Calculated properties

Formula  System  Functional  Remark  Energy of the crystal that it was cut from relative to the bulk monoclinic (P21/c) phase [meV per cation]
a free-standing (100) film of 8 cation layers cut from tetragonal (P42/nmc) Hf0.5Zr0.5O2  indexed on a 3.6 × 3.6 × 5.2 Å cell, Hf and Zr in alternate planes, with 1 × (O replaced by NH) on each face per 37 Å² cell  LDA on r2SCAN+rVV10 geometries  not checked against measurements  84.5
T-phase (P42/nmc) ZrO$_{2}$ (110) film with 2 layers of metal ions and vacuum on both sides  indexing cell: 3.6 × 3.6 × 5.2 Å, in-plane lattice: relaxed, reference area: as cut, surfaces: bare, symmetry: fixed  HSE06 on r2SCAN+rVV10 geometries  not checked against measurements  95.3